## TiSi3TaC5 in P3m1, No. 156, point defect N(C) (site 2 of 5), site fraction 1/20
HSE06 hybrid DFT results
remark: doubtful: it includes the strain energy of another functional's geometry
substitution energy: -1.44 eV